Computed values

Ba₇InB₆O₁₈ (space group R3̄, No. 148)
functional: HSE06 hybrid DFT
theoretical band gap E_g: 0.0 eV

C₄H₄CuIN₂S (space group P1̄, No. 2)
functional: HSE06 hybrid DFT
theoretical band gap E_g: 1.9 eV